1. Y5Si2As2 (Cmce): r2SCAN average interband dielectric loss factor ε″ over the 800–2500 nm band 15
2. Mo2InCsO8 (P-3m1): r2SCAN per-atom electron population of the occupied Mo(4d) states 3.4, occupied Mo 4d band center relative to the valence band maximum -3.21 eV, per-atom electron population of the occupied O(2p) states 4.8, occupied O 2p band center relative to the valence band maximum -1.56 eV
3. ThSiSe (I4/mmm): r2SCAN interband imaginary permittivity ε″ at 0.5 eV 24, interband imaginary permittivity ε″ at 0.75 eV 3.7, interband imaginary permittivity ε″ at 1 eV 1.4, interband imaginary permittivity ε″ at 1.25 eV 3.9, interband imaginary permittivity ε″ at 1.5 eV 5.6, interband imaginary permittivity ε″ at 2 eV 6.8
4. Be12Mn (I4/mmm): r2SCAN interband imaginary permittivity ε″ at 0.5 eV 31, interband imaginary permittivity ε″ at 0.75 eV 27, interband imaginary permittivity ε″ at 1 eV 29, interband imaginary permittivity ε″ at 1.25 eV 28, interband imaginary permittivity ε″ at 1.5 eV 22, interband imaginary permittivity ε″ at 2 eV 17
5. IrK2Cs2O4 (C2/m): r2SCAN avg. Bader charge (Cs) 0.81 e, avg. Bader charge (K) 0.83 e, avg. Bader charge (Ir) 1.33 e, avg. Bader charge (O) -1.15 e
6. AuAg2Ba2 (Amm2): r2SCAN C44 2.1 GPa, C55 4.5 GPa, C66 21.9 GPa
7. Ba3Mg2Bi4 (C2/m): r²SCAN+rVV10 formation energy per atom -0.87 eV per atom
8. Sn2Au4Sr3 (C2/m): r2SCAN B0 57 GPa
9. Na5Nd4Si4O16F (I-4): r2SCAN C11 149 GPa, C12 83.1 GPa, C13 71.0 GPa, C33 165 GPa, C44 50.1 GPa, C66 36.8 GPa
10. Sr2NiSn8 (P4/mmm): r2SCAN CIELAB lightness L* 90, a* (CIELAB colour) 0.00, CIELAB b* 3, C*ab 3
11. Al2Mg10Ba (Fmmm): r2SCAN optical absorption per unit volume of a small spherical particle in water between 400 and 700 nm 9.6 μm²/μm³, optical absorption per unit volume of a small spherical particle in water between 700 and 1350 nm 2.4 μm²/μm³
12. NpAgCa2O6 (C2/m): r2SCAN formation energy per atom -2.62 eV per atom
13. CmTc2O8 (Fm-3m): r2SCAN Cm-site μ_spin magnitude (incl. SO coupling) 6.28 μ_B, net μ_spin (SOC) 6.31 μB per formula unit
14. MgRhIrSi (F-43m): r2SCAN Rh 4d PDOS at EF (states/eV/Rh atom) 0.54, Ir 5d PDOS at EF (states/eV/Ir atom) 0.40, Si 3p PDOS at EF (states/eV/Si atom) 0.19
15. GaLaOS2 (Pca21): r²SCAN shifted to the HSE06 gap direct-transition absorption onset at α = 1 × 10⁴ cm⁻¹ 4.01 eV, calculated absorption edge offset above Eg 0.43 eV, direct-transition absorption onset at α = 10 × 10⁴ cm⁻¹ 4.46 eV, α at 589 nm (direct transitions only) 0.00 per μm, ideal solar cell efficiency for a 0.5 μm thick absorber with direct absorption only 0.1 %
16. ordered Sr0.5Ca0.5CuSi (P-3m1): r2SCAN formation energy per atom -0.40 eV per atom